Calculated properties

We ran r2SCAN+D3(BJ) on B8N5P3 (space group P3m1) and found that its calculated energy band gap is 0.0 eV. We ran DFT (PBE) on CuIr (space group P-6m2, No. 187) (on the lattice of NiCu) and found that its calculated energy band gap is 0.0 eV. When ordered K0.5Na0.5Ta0.5Nb0.5O3 (space group Pmmm, No. 47) (-1.6% biaxial strain in the (100) plane) is calculated with DFT (PBEsol), the calculated energy band gap is 1.9 eV. When TlCu7O4 (space group P2/m) is calculated with HSEsol, the calculated energy band gap is 1.2 eV. When VPO5 (space group C2/m) is calculated with HSE06 hybrid DFT, the calculated energy band gap is 3.3 eV. We ran DFT (PBEsol) on Li2CoCl4 (space group Cmmm) (-1.5% biaxial strain in the (001) plane) and found that its calculated energy band gap is 0.2 eV. When ZnCdGeO4 (space group Pmma, No. 51) (on the lattice of CdZnSnO4) is calculated with DFT (PBEsol), the calculated energy band gap is 0.2 eV. When CrNi3Tl2Se4 (space group P-4m2) is calculated with rev-vdW-DF2, the calculated energy band gap is 0.0 eV. When ordered NbAs0.5P0.5 (space group Imm2, No. 44) (+1.6% biaxial strain in the (001) plane) is calculated with vdW-DF-C09, the calculated energy band gap is 0.0 eV. We ran DFT (PBEsol) on Cu5Pt (space group C2/m, No. 12) (-0.5% uniaxial strain along [001]) and found that its calculated energy band gap is 0.0 eV. When WV2C3 (space group P-62c, No. 190) is calculated with LAK, the calculated energy band gap is 0.0 eV. When rock-salt NaF (space group Fm-3m) (+2% uniaxial strain along [110], other dimensions held) is calculated with DFT-LDA, the calculated energy band gap is 6.3 eV. In the lab, unstrained NaF (Fm-3m) shows a band gap of 11.5 eV.